{"formula": "Zr2PdNi3In2", "sg": "P-4m2", "case": "Hf substituting for Zr, 1 in 8", "xc": "PBEsol", "substitutional energy [eV]": 0.05}
{"formula": "WGeSi", "sg": "P4mm", "case": "Al substituting for Si (next to 1 Ge, 4 Si and 5 W), 1 in 16", "xc": "r2SCAN", "substitutional energy [eV]": -0.07}
{"formula": "Y4RhNi3", "sg": "Pmm2", "case": "Pt substituting for Ni (site 1 of 3), 1 in 12", "xc": "PBEsol", "substitutional energy [eV]": -1.61}
{"formula": "Mo3VSeTe7", "sg": "P3m1", "case": "S substituting for Te (site 6 of 7), 1 in 21", "xc": "BEEF-vdW", "substitutional energy [eV]": -1.01}
{"formula": "quadruple perovskite CeMn4Cu3O12", "case": "Li substituting for Cu, 1 in 6", "xc": "r2SCAN", "remark": "doubtful: it includes the strain energy of another functional's geometry", "substitutional energy [eV]": -2.62}
{"formula": "orthorhombic perovskite SrZrO3", "sg": "Pnma", "case": "In substituting for Zr, 1 in 8", "xc": "HSE06", "remark": "doubtful: it includes the strain energy of another functional's geometry", "substitutional energy [eV]": 8.84}
{"formula": "TaW3S6Se2", "sg": "Pmm2", "case": "Br substituting for Se, 1 in 4", "xc": "rev-vdW-DF2", "substitutional energy [eV]": -0.32}
{"formula": "Ga2S2Se", "sg": "I4_1md", "case": "Sn substituting for Ga, 1 in 12", "xc": "PBEsol", "substitutional energy [eV]": 1.61}